formula, space group, system, functional, remark, formation energy [eV per atom], expt.
zinc metasilicate, Ibam, starting from the Ibam structure, DFT-PBEsol, doubtful: it includes the strain energy of another functional's geometry, -2.22, ZnSiO3 (phase not stated): formation enthalpy = -294.6 kcal/mol (298 K)
InGaTe3, Cc, -, MACE-MPA-0 (machine-learned potential), -, -0.34, -
TiSeTe, P-6m2, -, DFT (LDA), doubtful: it includes the strain energy of another functional's geometry, -0.78, -
RhRu2Al3, P-3m1, -, DFT-PBE, -, -0.82, -
Zr3TaC4, Pm-3m, -, optB88-vdW, doubtful: it includes the strain energy of another functional's geometry, -0.99, -
Pt3PdGeSi3, Pm, -, PET-MAD-S 1.6 (machine-learned potential), -, -0.60, -
PbMgS2, P3m1, -, MACE-MPA-0 (machine-learned potential), -, -0.86, -
ordered Cd0.5Hg0.5MnS2, P3m1, -, PET-OMat-S (machine-learned potential), not the ground state, -0.46, -
Ru3NiPt2Al6, Cmmm, -, DFT (LDA), doubtful: it includes the strain energy of another functional's geometry, -0.82, -
LuY, R-3m, -, SCAN, doubtful: it includes the strain energy of another functional's geometry, 0.07, -
SrNbO2Te, P4/mmm, -, DFT (LDA), -, -1.97, -
MgZn2O3, Cm, -, DFT-PBEsol, -, -1.90, -
Mg2TlGa, F-43m, -, DFT-PBE, -, 0.05, -
rutile SnO2, P42/mnm, -, DFT-PBEsol, doubtful: it includes the strain energy of another functional's geometry, -1.74, "formation enthalpy = -580.8 kJ/mol (cassiterite, 298.15 K)"
Mg2CdZn3Te6, P3m1, -, MACE-MPA-0 (machine-learned potential), -, -0.62, -
TaWO4, Cmmm, -, RPBE, doubtful: it includes the strain energy of another functional's geometry, -2.00, -
PbSiGe2, R3m, -, PET-MAD-S 1.6 (machine-learned potential), -, 0.22, -
Nb3Ga, Pm-3m, -, PET-OMAD-S (machine-learned potential), -, -0.15, -
ordered Ga0.6Al0.4As0.4Sb0.6, R3m, -, DFT-PBE, -, -0.25, -
TaNbO5, Pmn21, -, DFT-PBE, doubtful: it includes the strain energy of another functional's geometry, -2.80, -
KCuH2O2, C2, -, DFT-PBEsol, -, -0.98, -
TiCoBi, F-43m, -, PET-OMat-S (machine-learned potential), -, -0.29, -
MoPb2, P6_222, -, PET-MAD-S 1.6 (machine-learned potential), -, 0.73, -
Ta4PI, P4mm, -, rev-vdW-DF2, -, -0.22, -